First-principles data

Crystal & Symmetry & System & Method & Remark & Result & lab value \\
\hline
MoCrB2 & Amm2 & - & r²SCAN & - & volume 9.5 Å^3/atom & - \\
orthorhombic Al2Tc & Immm & - & r²SCAN & - & largest site-resolved magnetic moment 0.45 μ_B; μ_0M_s 0.19 T; absolute value of the spin polarization at EF 31 %; energy gain of the FM state over the most stable alternative spin configuration 10 meV per magnetic atom & - \\
hexagonal GeNi2Zr & P63/mmc & (11-20) slab, slab: large & r²SCAN & - & energy of hydrogen adsorption with the regularized-restored SCAN (r²SCAN) functional -0.992 eV & - \\
monoclinic FNZr & P21/c & - & the study of doping limits (r2SCAN, against HSE06's band edges) & - & E_pin(p-type) − E_VBM 1.29 eV & - \\
orthorhombic Fe2Rh5Si & Pbam & - & r²SCAN & - & enthalpy of formation -0.41 eV per atom & - \\
hexagonal Ga3Y5 & P63/mcm & (10-12) slab & r²SCAN & - & surface energy γ 1.07 J/m2 & - \\
orthorhombic Ba2MnSe3 & Pnma & - & r2SCAN+rVV10 & - & elongation of the Wulff shape 1.014; flatness of the Wulff construction 1.12; Wulff area fraction of the main facet family 33 %; weighted surface energy of the Wulff shape 0.62 J/m2; 5 nm particle formation energy -1.791 eV per atom & - \\
orthorhombic Mn2O5Sr2 & Pbam & - & r2SCAN+U & - & G-modulus 81 GPa; Young modulus 199 GPa & - \\
Ba2BiInS5 & Cmc21 & - & r2SCAN+rVV10 & - & min. optical phonon freq. (Γ point) 37 1/cm; highest optical phonon frequency for q → 0 including the nonanalytic term 347 1/cm & - \\
monoclinic Fe3MnP2 & Pm & - & r²SCAN & - & volume 11.3 Å^3/atom & - \\
tetragonal Cu3RuSc4 & P4/mmm & - & r²SCAN & 56% if the elements aren't told apart & Wulff area fraction of the main facet family 36 % & - \\
tetragonal Bi2O2Te & I4/mmm & neutral O vacancy & r²SCAN & - & ΔM_tot per vacancy 0.00 μ_B & - \\
L12 Al3Sc & - & - & LDA & - & B0 97 GPa & bulk modulus 99 GPa (L1_2, 298 K) \\
In2V2O7 & C2/m & - & r2SCAN+U & - & crystallographic density Dx 5.02 g/cm3; decomposition energy (negative if stable) 26 meV per atom & - \\
orthorhombic Sc2SnTe4 & Pnma & - & r2SCAN+rVV10 & - & crystallographic density Dx 5.66 g/cm3; decomposition energy (negative if stable) 37 meV per atom; atomization energy per atom 4.20 eV per atom & - \\
orthorhombic B3NTi3 & Cmcm & (010) slab & RPBE & - & E_ads(O) from RPBE -1.867 eV & - \\